Calculated properties

r2SCAN meta-GGA gives fluorine diffusing interstitially in ZrN (zirconium nitride) (Fm-3m, #225) (rate-limiting transition state for 3D diffusion, F with 2 Zr and 2 N neighbors) a shortest F-Zr distance of 1.98 Å, a shortest F-N distance of 2.12 Å, a distance of F from the nearest ideal Zr site of 1.62 Å and a length of F's hop of 2.29 Å.